Calculated properties

[PBEsol] monoclinic Ga2O3, Zn(Ga)-Va(Ga) pair, in the lowest form on its migration path (remark: the pair may not be bound; a rival form or path lies close; not checked against measurements): V_rel (q = -4, EF = VBM) = 9.3 Å³, V_rel (q = -4, EF = CBM) = -20.0 Å³
[ωB97M-V//ωB97X-D3(BJ)] the gas-phase ion-pair formation e⁻ + SnClI3 → SnClI2⁺ + I⁻ + e⁻ (remark: not checked against measurements): 0 K thermochemical threshold energy = 7.31 eV
[transition-state theory on optB88-vdW//r²SCAN+rVV10] Si(100)-(2×1):Cl with one Cl per dimer atom, reaction Cl* + Ge2H6 → H* + GeH2(GeH3)Cl, 1.18 nm² cell, gas at 10 Pa (remark: r2SCAN+rVV10 missed its lab check on sticking probabilities): log10 of the net rate per site in s⁻¹ at 150 °C, for this reaction in the absence of competing ones = -13.5, log10 of the net rate per site in s⁻¹ at 250 °C, for this reaction in the absence of competing ones = -10.9, log10 of the net rate per site in s⁻¹ at 350 °C, for this reaction in the absence of competing ones = -9.1, log10 of the net rate per site in s⁻¹ at 450 °C, for this reaction in the absence of competing ones = -7.8
[r2SCAN] alpha-quartz SiO2 (P3221), P on O's site, charge -1: q_Bader(Si) for one atom 3.4 Å from the defect center = 3.22 e, q_Bader(O) for one atom 3.5 Å from the defect center = -1.62 e
[r²SCAN-D4//PBE0-D3(BJ)] gas-phase reaction [ZnMeF]2 → 2 ZnMeF (remark: not checked against measurements): enthalpy change of dissociation at 298 K = 113.9 kJ mol⁻¹
[rev-vdW-DF2//r²SCAN+rVV10] amorphous Si3N4, surface groups: 4.3 NH2/nm² + 4.3 NH/nm², reaction N-H* + Ru(acac)3 → N-Ru(acac)2* + Hacac (Ru(acac)3 = tris(acetylacetonato)ruthenium), 2.33 nm² cell (remark: r2SCAN+rVV10 missed its lab check on barriers; its edge-sharing tetrahedra may be unusually reactive; one patch of a glass that a learned potential made; the slab has a lower form): ETS − EIS, with the adsorbed state as initial state (IS) = 1.60 eV, transition-state energy referenced to the reactants at infinite separation = 0.61 eV
[ωB97X-D3(BJ)] gaseous SbH2(SMe), name: dihydrido(methanethiolato)antimony: Hirshfeld atomic charge of Sb = 0.22 e, Hirshfeld charge q per single-atom H ligand on the central Sb = -0.06 e, Hirshfeld charge on the methanethiolato ligand = -0.11 e
[LAK on r²SCAN geometries] Si:Ga (Fd-3m, [Ga] = 9.2×10²⁰ cm⁻³, 1.85% of Si sites), periodic array of neutral dopants, at the undoped r2SCAN lattice, no spin-orbit coupling (remark: the same calculation in HSE06 missed its lab check): optical mass m_opt of the pristine host in the rigid-band approximation (RBA) at equivalent hole doping = 0.387 m0, bare plasma frequency ωp of the pristine host under rigid-band p-type doping to the same carrier density = 1.81 eV
[HISS + transition-state theory with r²SCAN prefactors] O-site vacancy in amorphous quaternary In–Ga–Zn–O, In:Ga:Zn = 3:1:1, 168-atom sample no. 4 (remark: a learned potential made the glass; not checked against measurements; the highest saddle's energy is only estimated): lg(D / cm² s⁻¹) at 100 °C, Fermi level at EC, with trapping at charge 0 = -18.5, lg(D / cm² s⁻¹) at 200 °C, Fermi level at EC, with trapping at charge 0 = -14.8, lg(D / cm² s⁻¹) at 300 °C, Fermi level at EC, with trapping at charge 0 = -12.4, lg(D / cm² s⁻¹) at 400 °C, Fermi level at EC, with trapping at charge 0 = -10.7
[PW6B95-D3(BJ)//ωB97X-D3(BJ)] gas-phase reaction MoOF4 + Si(NH2)(OSiH3)3 → MoO(NH2)F3 + SiF(OSiH3)3, second reactant: a molecular model of an amino group on oxide; surface modeled: silicon oxynitride (remark: not checked against measurements): ΔH_rxn at 298 K = -39.4 kJ mol⁻¹
[harmonic transition-state theory on r²SCAN+rVV10//rev-vdW-DF2] surface step AlH2(N(CH3)3)* → AlH(N(CH3)3)* + H* on the Al/Ir-terminated IrAl(110) surface (remark: the same calculation in rev-vdW-DF2 missed its lab check on barriers; a bond is so stretched that an adsorbate may be little more than its pieces): log10 of the forward rate coefficient in s⁻¹ at 200 °C = 11.2, log10 of the forward rate coefficient in s⁻¹ at 300 °C = 11.5, log10 of the forward rate coefficient in s⁻¹ at 400 °C = 11.8, log10 of the site-normalized backward rate constant in s⁻¹ at unit coverages, 300 °C = 8.1
[transition-state theory on r²SCAN+rVV10] Si32C16O48H32 supercell representing OSG (SiCOH) with one CH2 bridge per three oxygen bridges, one HF molecule, at one cell's bottleneck, in a ring of 9 Si, 1 C and 8 O atoms, centred 2.17 Å from the nearest atom of the undisturbed glass, closest contact H to O 1.57 Å (remark: not checked against measurements; the glass is a bond-switching model; uncertain by an order of magnitude or more; a real film may be far more permeable): decadic logarithm of the gas permeability coefficient in mol·m⁻¹·s⁻¹·Pa⁻¹ for that cell at infinite dilution and 200 °C = -15.5, decadic logarithm of the gas permeability coefficient in mol·m⁻¹·s⁻¹·Pa⁻¹ for that cell at infinite dilution and 400 °C = -15.4